Computed values

We ran rev-vdW-DF2 on substitutional Br at the Nb site 0.7 Å below the Si-terminated NbSi$_2$(10$\bar{1}$2) surface (Br relaxes off the site) (remark: a host atom moved far off its site) and found that its height h of Br above the top atoms of the bare surface is 0.82 Å, its deviation of the bromine atom from the regular lattice position is 1.93 Å, its Br–Si NN distance is 2.56 Å, its Br–Nb NN distance is 2.87 Å, its q$_{Bader}$(Br) is -0.51 e and its maximum host-atom displacement is 1.34 Å.